Computed values

Within r²SCAN, N occupying the oxygen site in underdense a-InGaZnO4 (ρ = 4.75 g cm⁻³) (defect charge state 0, N forming bonds of 1.86 Å with Ga and of 2.09 and 2.13 Å with In) (remark: a learned potential made the glass) is found to have a Bader charge of that N of -1.14 e.
A C atom (in C4H12NSi; bonded to 2 H, N and C; one of 2 alike) of the adsorbed product of the step O-H* + SiH2(NEt2)2 → O-SiH2(NEt2)* + HNEt2 on amorphous SiO2 surface with OH at an areal density of 4.1 nm⁻² (θ = 0.69 nm⁻²) was studied in r2SCAN ΔSCF on r2SCAN+rVV10 geometries (remark: not checked against measurements; one small patch, and a learned potential made the glass; the surface is metastable, as it has a lower form; the product may have lower forms), where its core-level C 1s binding-energy shift (relative to C bonded to 2 H, N and C in gaseous SiH2(NEt2)2) equals -0.04 eV, its initial-state part of the C 1s shift (relative to C bonded to 2 H, N and C in gaseous SiH2(NEt2)2) equals 0.68 eV and its final-state (screening) part of the C 1s shift (relative to C bonded to 2 H, N and C in gaseous SiH2(NEt2)2) equals -0.72 eV.